Simulation summary

| Compound | Case | Method | Remark | Result |
|---|---|---|---|---|
| a-InGaZnO4 model prepared by cooling at 270 K/ps | Zn atom (bonded to 4 O at 1.91 to 2.04 Å), quenched structure 8, no defects | HSE06 on r2SCAN geometries | such values missed their lab check; a learned potential made the glass | zinc-67 quadrupolar coupling C_Q -27.2 MHz |
| amorphous multicomponent oxide with In, Ga and Zn cations in a mole ratio of 3:2:1 | Zn atom (bonded to 4 O at 1.92 to 2.16 Å), quenched structure 1, no defects | r2SCAN with semicore states | such values missed their lab check; a learned potential made the glass | zinc-67 quadrupolar coupling C_Q 34.0 MHz |
| amorphous multicomponent oxide with In, Ga and Zn cations in a mole ratio of 2:1:1 | Zn atom (bonded to 3 O; to 4 O without the defect; 1.62 Å from the defect) at an O vacancy (charge 0; the missing O was bonded to 1 Ga and 2 Zn; nearest metals Ga at 1.6 Å, Zn at 1.6 Å, Zn at 2.8 Å, Zn at 3.0 Å and Zn at 3.3 Å) | DFT (r2SCAN) | such values missed their lab check; a learned potential made the glass | zinc-67 quadrupolar coupling C_Q 16.2 MHz; quadrupole asymmetry parameter η 0.22 |
| amorphous multicomponent oxide with In, Ga and Zn cations in a mole ratio of 5:1:6 | Zn atom (bonded to 4 O; 3.21 Å from the defect) at an O vacancy holding two H (charge +2; as one H on metal and a hydroxyl; the missing O was bonded to 2 In and 1 Ga; nearest metals Ga at 1.7 Å, In at 2.1 Å, Zn at 3.2 Å, In at 3.3 Å and Zn at 3.4 Å) | LAK on r2SCAN geometries | such values missed their lab check; a learned potential made the glass | zinc-67 quadrupolar coupling C_Q -20.2 MHz |
| amorphous multicomponent oxide with In, Ga and Zn cations in a mole ratio of 1:1:2 | Zn atom (bonded to 5 O; 3.93 Å from the defect) at an O vacancy (charge 0; the missing O was bonded to 2 In and 2 Zn; nearest metals Zn at 1.7 Å, In at 1.8 Å, In at 2.5 Å, Zn at 2.6 Å and Zn at 3.5 Å) | DFT (r2SCAN) | such values missed their lab check; a learned potential made the glass | zinc-67 quadrupolar coupling C_Q -20.4 MHz; quadrupole asymmetry parameter η 0.10 |
| amorphous GaZnO_x (Ga/Zn = 1/1) | Zn atom (bonded to 4 O; 3.59 Å from the defect) at an O vacancy (charge 0; the missing O was bonded to 2 Ga and 1 Zn; nearest metals Ga at 1.4 Å, Zn at 1.8 Å, Ga at 2.1 Å, Ga at 3.3 Å and Zn at 3.3 Å) | DFT (r2SCAN) | such values missed their lab check; a learned potential made the glass | zinc-67 quadrupolar coupling C_Q 24.9 MHz; quadrupole asymmetry parameter η 0.54 |
| amorphous In-Zn oxide (In:Zn = 1:3) | Zn atom (bonded to 4 O; 2.47 Å from the defect) at interstitial H (charge +1; as a hydroxyl; nearest metals Zn at 2.5 Å, Zn at 2.5 Å, Zn at 2.6 Å, Zn at 2.6 Å and Zn at 2.6 Å) | HSE06 on r2SCAN geometries | such values missed their lab check; a learned potential made the glass; includes a lasting rearrangement of the glass | zinc-67 quadrupolar coupling C_Q 26.7 MHz |
| amorphous multicomponent oxide with In, Ga and Zn cations in a mole ratio of 3:1:2 | Zn atom (bonded to 5 O at 1.94 to 2.49 Å), quenched structure 6, no defects | LAK on r2SCAN geometries | such values missed their lab check; a learned potential made the glass | zinc-67 quadrupolar coupling C_Q -14.4 MHz |
| amorphous In-Zn oxide (In:Zn = 1:2) | Zn atom (bonded to 4 O; 2.32 Å from the defect) at interstitial H (charge +1; as a hydroxyl; nearest metals Zn at 2.3 Å, Zn at 2.4 Å, In at 2.4 Å, Zn at 2.4 Å and In at 2.8 Å) | DFT (r2SCAN) | such values missed their lab check; a learned potential made the glass; the sign means little, as η is near 1 | zinc-67 quadrupolar coupling C_Q 10.2 MHz; quadrupole asymmetry parameter η 0.99 |
| amorphous GaZnO_x (Ga/Zn = 1/5) | Zn atom (neighbours O at 1.91, 1.97, 2.00 and 2.13 Å; nearest metal Ga at 2.74 Å; 2.55 Å from the defect) at interstitial H (charge +1; as a hydroxyl; nearest metals Zn at 2.4 Å, Zn at 2.5 Å, Zn at 2.5 Å, Zn at 2.6 Å and Zn at 2.6 Å) | DFT (r2SCAN) | such values missed their lab check; a learned potential made the glass; the sign means little, as η is near 1 | zinc-67 quadrupolar coupling C_Q -22.3 MHz; quadrupole asymmetry parameter η 0.91 |
| amorphous GaZnO_x (Ga/Zn = 1/2) | Zn atom (bonded to 4 O at 1.90 to 2.21 Å), quenched structure 2, no defects | LAK on r2SCAN geometries | such values missed their lab check; a learned potential made the glass | zinc-67 quadrupolar coupling C_Q 27.1 MHz |
| amorphous In-Ga-Zn oxide (In:Ga:Zn = 1:3:6) | Zn atom (bonded to 4 O; 3.94 Å from the defect) at an O vacancy holding one H (charge +1; as H on metal; the missing O was bonded to 1 In, 2 Ga and 1 Zn; nearest metals Ga at 1.8 Å, Zn at 1.9 Å, In at 2.6 Å, Ga at 2.9 Å and Ga at 3.3 Å) | LAK on r2SCAN geometries | such values missed their lab check; a learned potential made the glass; includes a lasting rearrangement of the glass | zinc-67 quadrupolar coupling C_Q -28.1 MHz |
| amorphous multicomponent oxide with In, Ga and Zn cations in a mole ratio of 4:2:3 | Zn atom (bonded to 4 O; 3.92 Å from the defect) at interstitial H (charge -1; as H on metal; nearest metals In at 1.8 Å, In at 2.0 Å, Ga at 2.1 Å, In at 2.6 Å and In at 3.5 Å) | HSE06 on r2SCAN geometries | such values missed their lab check; a learned potential made the glass; usually not the lowest form at this charge | zinc-67 quadrupolar coupling C_Q -18.4 MHz |
| amorphous GaZnO_x (Ga/Zn = 2/1) | Zn atom (bonded to 4 O at 1.88 to 2.02 Å), quenched structure 1, no defects | HSE06 on r2SCAN geometries | such values missed their lab check; a learned potential made the glass | zinc-67 quadrupolar coupling C_Q -22.8 MHz |
| amorphous In-Ga-Zn oxide (In:Ga:Zn = 1:1:4) | Zn atom (bonded to 4 O; 3.29 Å from the defect) at interstitial H (charge +1; as a hydroxyl; nearest metals Ga at 2.5 Å, Zn at 2.5 Å, Zn at 2.6 Å, Zn at 2.7 Å and In at 2.8 Å) | LAK on r2SCAN geometries | such values missed their lab check; a learned potential made the glass | zinc-67 quadrupolar coupling C_Q 19.4 MHz |
| amorphous multicomponent oxide with In, Ga and Zn cations in a mole ratio of 2:1:3 | Zn atom (bonded to 4 O at 1.89 to 2.06 Å), quenched structure 1, no defects | HSE06 on r2SCAN geometries | such values missed their lab check; a learned potential made the glass | zinc-67 quadrupolar coupling C_Q 32.8 MHz |
| amorphous multicomponent oxide with In, Ga and Zn cations in a mole ratio of 1:3:2 | Zn atom (bonded to 5 O; 3.66 Å from the defect) at interstitial H (charge -1; as a hydroxyl; nearest metals Ga at 2.4 Å, Zn at 2.5 Å, In at 3.1 Å, Ga at 3.4 Å and Zn at 3.7 Å) | LAK on r2SCAN geometries | such values missed their lab check; a learned potential made the glass; it may ionize in a larger cell; metals trap two of the electrons, and in HSE06 such forms are almost never as stable as charge +1 | zinc-67 quadrupolar coupling C_Q -14.0 MHz |
| amorphous multicomponent oxide with In, Ga and Zn cations in a mole ratio of 10:1:1 | Zn atom (bonded to 4 O; 3.91 Å from the defect) at an O vacancy holding one H (charge -1; as H on metal; the missing O was bonded to 2 In and 1 Ga; nearest metals Ga at 2.0 Å, In at 2.7 Å, In at 3.0 Å, In at 3.1 Å and In at 3.4 Å) | DFT (r2SCAN) | such values missed their lab check; a learned potential made the glass; it may ionize in a larger cell; metals trap two of the electrons, and in HSE06 such forms are almost never as stable as charge +1; includes a lasting rearrangement of the glass | zinc-67 quadrupolar coupling C_Q 12.2 MHz; quadrupole asymmetry parameter η 0.72 |